Computed values

formula	symmetry	case	functional	work function [eV]
Pd3Ti2	Cmcm	(001)-oriented surface	r2SCAN	4.3
HfSnZn2	P4/mmm	(110)-oriented surface	r2SCAN	4.0
SiTaTi	Fddd	(131)-oriented surface	r2SCAN	4.4
SnTi4	P2_1/m	(102)-oriented surface	r2SCAN	3.9
RhSr2	Fm-3m	(111)-oriented surface	r2SCAN	2.4
Au3Pd7	C2/m	(11-2)-oriented surface	r2SCAN	5.3
MoRu2	Cmcm	(311) surface	r2SCAN	4.7
FeNb4P	P4/nbm	(101)-oriented surface	r2SCAN	3.8
TiP-type AsHf	P6_3/mmc	(10-10)-oriented surface	r²SCAN+rVV10	4.2
CoGaSn	Pnma	(001)-oriented surface	r2SCAN	4.3
BaIn3Ir2	Cmcm	(110)-oriented surface	r²SCAN+rVV10	3.2
Y3Ir4Ge13	Pm-3n	(211) surface	r2SCAN	4.3
InPtTi6	Pm-3	(221)-oriented surface	r2SCAN	3.6
BaGe2Pt5	Immm	(100)-oriented surface	r2SCAN	4.0
Zr2FeCo3	R-3m	(20-25) surface	r2SCAN	3.9
Cu4RbS3	P4/mmm	(001)-oriented surface	r2SCAN	1.3